Computed values

Cu2HgSiS4 [I-42m, no. 121] by r²SCAN -> K/G 2.65, longitudinal wave velocity 4.82 km s⁻¹, shear wave velocity 2.41 km s⁻¹, average elastic wave velocity v_m 2.71 km s⁻¹, Θ_D 301 K, κ_ph,min 0.75 W/(m·K)
BaGeS3 [P2_1/c, no. 14] by r2SCAN+rVV10 -> hole mass along the b-axis 0.84 mₑ, valence-band hole effective mass at an angle of 4° to c 1.3 mₑ, hole effective mass m_h* at 4° from the (100) normal 4.0 mₑ
Ca-Cu-Sn compound Ca5Cu2Sn [I4/mcm, no. 140] by r²SCAN -> electronic density of states at the Fermi level N(E_F) 0.41 per eV per atom
C20H16N2O8 [P-1, no. 2] by r2SCAN+rVV10 -> average electron effective mass 3.50 mₑ
La-Co-Ni-Ru compound La8CoNiRu2 [P2/m, no. 10] by r²SCAN -> average atomic basin volume of lanthanum from Bader analysis 31.3 Å3, average atomic basin volume of cobalt from Bader analysis 29.1 Å3, average atomic basin volume of nickel from Bader analysis 30.7 Å3, average atomic basin volume of ruthenium from Bader analysis 34.4 Å3
lithium lead plutonium oxide (LiPbPuO5) [C2/c, no. 15] by HSE -> computed bandgap 2.8 eV
ordered SrTe0.25S0.75 [R-3m, no. 166] by r2SCAN+rVV10 -> convex hull distance ΔE_hull 31 meV/atom, cohesive energy per atom 4.78 eV/atom, volumetric mass density 4.05 g/cm^3, E_form (SOC) -2.344 eV/atom
ScH2Cl3 [P6_3/mmc, no. 194] by r2SCAN+rVV10 -> 3d orbital population per Sc atom (occupied states) 1.5, 1s orbital population per H atom (occupied states) 1.0, centroid of the occupied H 1s PDOS (E_VBM = 0) -3.02 eV, 3p orbital population per Cl atom (occupied states) 5.4, centroid of the occupied Cl 3p PDOS (E_VBM = 0) -1.59 eV